First-principles data

At the DFT-PBE level, RuFe in P4/mmm, no. 123 shows a B_0 of 292 GPa.

At the DFT-PBEsol level, ordered W0.25Mo0.75N in P-6m2, no. 187 shows a B_0 of 391 GPa.

According to DFT-PBE, TiHfSrBaO6 in Pmmm, no. 47 has a B_0 of 163 GPa.

According to DFT-PBE, AlScY2N4 in R-3m, no. 166 has a B_0 of 179 GPa.

According to DFT (LDA), LiBiO3 in R-3 has a B_0 of 80 GPa.

At the PET-MAD-S 1.6+D3(BJ) (machine-learned potential) level, ordered AlAs0.5P0.5 in P-4m2, no. 115 shows a B_0 of 75 GPa.

At the PET-OMAD-S (machine-learned potential) level, AlGaSb2 in P-4m2 shows a B_0 of 48 GPa.

At the PET-OMAD-S (machine-learned potential) level, Mg6P2SbAs in C2/m, no. 12 shows a B_0 of 50 GPa.

According to PET-OMAD-S (machine-learned potential), ZnMgCd4Se2Te4 in P3m1, no. 156 has a B_0 of 43 GPa.

According to PET-OMat-S (machine-learned potential), PtCo6Mn in P4/mmm, no. 123 has a B_0 of 78 GPa.

At the DFT-r2SCAN level, rock-salt ZrN in Fm-3m, no. 225 shows a B_0 of 264 GPa. As measured, it has a bulk modulus of 249 GPa (cubic rocksalt).

According to DFT-PBE, Si4SnGe3 in P-43m has a B_0 of 68 GPa.

According to PET-MAD-S 1.6 (machine-learned potential), Ba in Im-3m, no. 229 has a B_0 of 9 GPa. As measured, it has a bulk modulus of 10.3 GPa (bcc, 298 K, annealed).

At the PET-OMat-S+D3(BJ) (machine-learned potential) level, Zn3Mg3Hg2S4Se4 in P1, no. 1 shows a B_0 of 58 GPa.

At the DFT-PBEsol level, wurtzite CdS shows a B_0 of 61 GPa. When it is measured, the bulk modulus is 64.3 GPa.

According to MACE-MPA-0 (machine-learned potential), Ni4SiGeO8 in F-43m has a B_0 of 220 GPa.